1. UBiTe (P4/nmm), neutral Te vacancy, 24-atom cell, from the pure elements: DFT (r2SCAN) (remark: doubtful: it includes the strain energy of another functional's geometry) formation enthalpy 3.6 eV
2. Re3P4 (P-1), neutral Re vacancy (6-fold site), 35-atom cell, Re-rich: TM (remark: doubtful: it includes the strain energy of another functional's geometry) formation enthalpy 2.1 eV